MS2 run on MnP-type CoP, (100)-oriented surface, 12.5 Å thick finished: DOS within ~0.2 eV of E_F = 0.431 states/eV per atom
AM05 run on Au, (111)-oriented film, ≈12-Å-thick layer finished: DOS within ~0.2 eV of E_F = 0.301 states/eV per atom
DFT-LDA run on NiCuAl₂ [No. 123] finished: DOS within ~0.2 eV of E_F = 0.221 states/eV per atom
DFT (r2SCAN) run on HfZr₂N₃ [No. 12], (010)-oriented surface, 9.6 Å thick finished: DOS within ~0.2 eV of E_F = 0.340 states/eV per atom
DFT (PBE) run on LaRuSi₃ [No. 107], (100)-oriented surface, 4.3 Å thick finished: DOS within ~0.2 eV of E_F = 0.637 states/eV per atom
PBE+D3(BJ) run on S [No. 65], (001)-oriented surface, 12.9 Å thick finished: DOS within ~0.2 eV of E_F = 0.496 states/eV per atom
WC run on Fe [Im-3m], (001) surface, 13.8 Å film finished: DOS within ~0.2 eV of E_F = 1.259 states/eV per atom, near-E_F spin polarization = 0.83 %, maximum atom-resolved spin moment = 2.633 μ_B
DFT (PBEsol) run on NiIrSi₂ [No. 31], (100)-oriented surface, 5.2 Å thick finished: DOS within ~0.2 eV of E_F = 0.437 states/eV per atom
DFT-LDA run on Li, (110)-oriented film, roughly 7 Å in thickness, outermost Li sites occupied by Ag finished: DOS within ~0.2 eV of E_F = 0.279 states/eV per atom
DFT-LDA run on NbS₂ [No. 164], nanosheet, N = 3 layers finished: DOS within ~0.2 eV of E_F = 0.558 states/eV per atom
r2SCAN+D3(BJ) run on 1T-TiTe2 [P-3m1] finished: DOS within ~0.2 eV of E_F = 0.419 states/eV per atom, average v_F = 4.051 10⁵ m/s
DFT (PBE) run on β-brass (CuZn) [Pm-3m], (110) surface, 10.5 Å film (remark: doubtful) finished: DOS within ~0.2 eV of E_F = 0.275 states/eV per atom